Simulation summary

We ran r²SCAN+SOC on a (11-20) slab of InTi2N (No. 166) (6.1 Å slab) and found that its surface formation energy is 1.81 J/m2. When a (110) slab of Rb2TeSe2 (No. 36) (12.7 Å slab) is calculated with HSE06 hybrid DFT, the surface formation energy is 0.15 J/m2. We ran LAK on a (11-20) slab of potassium bismuth sulfide (No. 164) (8.1 Å slab) (remark: doubtful: it includes the strain energy of another functional's geometry) and found that its surface formation energy is 0.34 J/m2. We ran HISS on the (001) surface of Ca3RhCu (Pmmn) (12.9 Å film) (remark: doubtful: it includes the strain energy of another functional's geometry) and found that its surface formation energy is 0.52 J/m2. When a (10-10) slab of AlAu2Hf (No. 194) (7.6 Å slab) is calculated with BEEF-vdW (remark: doubtful: it includes the strain energy of another functional's geometry), the surface formation energy is 1.53 J/m2. We ran PET-OMat-S (machine-learned potential) on a (110) slab of Ag2GeS2Se (No. 36) (6.0 Å slab) and found that its surface formation energy is 0.22 J/m2. When a (11-20) slab of CdPbSTe (No. 160) (6.3 Å slab) is calculated with PET-OMat-S (machine-learned potential), the surface formation energy is 0.12 J/m2. We ran rev-vdW-DF2 on a (110) slab of SnBeSb2 (No. 122) (19.2 Å slab) (remark: doubtful: it includes the strain energy of another functional's geometry) and found that its surface formation energy is 0.77 J/m2. When a (110) slab of BiCu3S4 (No. 31) (9.9 Å slab) is calculated with HSE06 hybrid DFT (remark: doubtful: it includes the strain energy of another functional's geometry), the surface formation energy is 0.25 J/m2. We ran r²SCAN+rVV10 on a (100) slab of Mo4Nb (No. 87) (10.6 Å slab) and found that its surface formation energy is 3.62 J/m2. We ran r2SCAN meta-GGA on the (10-10) surface of W2Fe3Si (P63/mmc) (4.1 Å film) (remark: doubtful) and found that its surface formation energy is 3.28 J/m2. We ran r2SCAN meta-GGA on a (100) slab of CuNi2Mn (No. 139) (3.6 Å slab) and found that its surface formation energy is 2.06 J/m2. When the (11-20) surface of RbCrVCl6 (P312) (6.2 Å film) is calculated with HSE12s (remark: doubtful: it includes the strain energy of another functional's geometry), the surface formation energy is 0.20 J/m2. We ran N12-SX on a (0001) slab of cesium hexachlorocerate(IV) (No. 164) (18.0 Å slab) (remark: doubtful: it includes the strain energy of another functional's geometry) and found that its surface formation energy is 0.05 J/m2. We ran r²SCAN+rVV10 on a (100) slab of NbSrO3 (No. 62) (5.7 Å slab) and found that its surface formation energy is 1.51 J/m2. When a (101) slab of CuPd2 (No. 139) (13.2 Å slab) is calculated with r2SCAN meta-GGA, the surface formation energy is 1.79 J/m2.